First-principles data

Compound; System; Method; Remark; Result
OH-terminated amorphous SiO2 (4.1 OH nm⁻²); bis(cyclopentadienyl)dihydridomolybdenum adsorbed, cell footprint 1.45 nm²; r2SCAN+rVV10; "one patch of a glass that a learned potential made; the slab has a lower form"; "dipole moment change per cell upon adsorption (positive end outward = positive) 0.37 e Å; shift in the adsorption energy due to zero-point vibrations 0.05 eV; harmonic adsorption entropy at 250 °C and 1 bar -179 J/(mol K)"
amorphous InGaZnO4 generated with a cooling rate of 3 K/ps; "O atom (bonded to 3 Ga; 3.80 Å from the defect) at interstitial H (charge +1; as a hydroxyl; nearest metals Ga at 2.4 Å, In at 2.6 Å, Zn at 2.7 Å, Zn at 2.7 Å and Ga at 2.9 Å)"; HSE06 on r2SCAN geometries; "such values missed their lab check; a learned potential made the glass"; ¹⁷O quadrupole coupling C_Q (eQV_zz/h) 4.98 MHz